Simulation summary

[TASK] arsenic vacancy near the HfO₂/GaAs(110) interface, depth 5.0 Å into GaAs from interface 1 (top GaAs(110)/HfO₂ interface), bonded to 4 Ga (remark: one site in one model; the same calculation in HSE06 missed its lab check): Fermi level position above the GaAs VBM where the stable charge state changes between +1 and -1 = 0.66 eV
[TASK] O-decorated As vacancy near the Al₂O₃ interface on the Ga-terminated GaAs(001) surface, 1.7 Å beneath interface 1 in GaAs, upper cation-terminated (001) GaAs–Al₂O₃ interface (remark: one site in one model; a metastable level in HSE06; the same calculation in HSE06 missed its lab check): Fermi level position above the GaAs VBM where the stable charge state changes between +1 and 0 = 0.83 eV, Fermi level position above the GaAs VBM where the stable charge state changes between 0 and -1 = 0.99 eV